Calculated properties

Within HSE06 hybrid DFT, the MgCo5Ga4 (110) surface (space group P4/mmm, tetragonal) (4.1 Å thin film) (remark: doubtful: it includes the strain energy of another functional's geometry) is found to have a γ_surf of 0.51 J m⁻².

Within PBEsol+DMFT, the BaMoFeP2 (100) surface (space group I-4m2, tetragonal) (5.8 Å thin film) is found to have a largest lasting magnetic moment of any d shell in the paramagnetic regime of 2.118 Bohr magnetons and a maximum equal-time d-shell moment of 2.443 Bohr magnetons.

Within HSE06 hybrid DFT, the HfPtPdCu (100) surface (space group I-4m2, tetragonal) (9.9 Å thin film) is found to have a calculated E_gap of 0.00 eV.

the SrCa2Pd2 (100) surface (space group P4/mbm, tetragonal) (3.9 Å thin film) was studied in r2SCAN meta-GGA, where its calculated E_gap equals 0.00 eV.

Within WC, the Y4AlSe2 (110) surface (space group Cmcm, orthorhombic) (7.6 Å thin film) is found to have a work function φ of 3.24 eV.

Within SevenNet-0 (machine-learned potential), Rh2PdSi2 (space group P4/mbm, tetragonal) is found to have a bulk modulus B_0 of 207 GPa.

Neutral Ga on the Al site (4-fold site) in Y2Zn4GaAl3 (space group P-4m2, tetragonal) (supercell size: 30 atoms) was studied in r2SCAN meta-GGA, where its mean outward NN displacement Δr around the defect equals -0.012 Å and its displacement d_max of the most displaced host atom equals 0.030 Å.

Within HSE06 hybrid DFT, the (110) surface of BaZnOS (barium zinc oxysulfide) (space group Pca2_1, orthorhombic) (10.2 Å thin film) is found to have a conduction band minimum below the vacuum level of 1.68 eV.

A neutral Ba monovacancy (13-fold site) in Ba7Al4Ge9 (space group Fmm2, orthorhombic) (supercell size: 40 atoms) was studied in r2SCAN meta-GGA, where its average DOS within approximately ±0.4 eV of the Fermi level equals 0.276 states/eV per atom.

Within DFT (PBEsol), the KNaPH (11-20) surface (space group P3m1, trigonal) (12.4 Å thin film) is found to have a conduction band minimum below the vacuum level of 1.85 eV.

Within HISS, the CaAl2Se4 (100) surface (space group I422, tetragonal) (14.9 Å thin film) is found to have a valence band maximum below the vacuum level of 7.14 eV.

Ni substituting for Cu (site 3 of 3) in Cu3Ga3Se2Te4 (space group C2) (16.7% Ni) was studied in revPBE0, where its calculated max. energy gap near E_F equals 1.799 eV, its calculated HOMO-LUMO gap equals 1.799 eV, its net spin magnetic moment per cell equals 1 Bohr magnetons and its maximum local spin moment equals 0.956 Bohr magnetons.

Within DFT-LDA, a neutral O monovacancy (next to 2 Co and 1 Ni) in Co3NiO8 (space group R-3m, rhombohedral) (supercell size: 24 atoms) is found to have an average DOS within approximately ±0.4 eV of the Fermi level of 0.792 states/eV per atom, a spin polarisation in the vicinity of the Fermi level of -20.09 %, a net spin magnetic moment per cell of 2.62 Bohr magnetons and a maximum local spin moment of 0.571 Bohr magnetons.

Within HSE06 hybrid DFT, the (001) surface of HfS2 (space group Fd-3m) (12.8 Å film) is found to have a valence band maximum below the vacuum level of 6.45 eV.

Within r2SCAN+D3(BJ), a neutral H interstitial defect in CsCdN3O6 (space group R3, rhombohedral) (33 atoms per supercell, pure elements as reference) is found to have a defect formation enthalpy ΔH_f of 0.64 eV.

the MgBeSe2 (010) surface (space group Cm, monoclinic) (5.8 Å thin film) was studied in DFT (PBEsol), where its valence band maximum below the vacuum level equals 5.91 eV.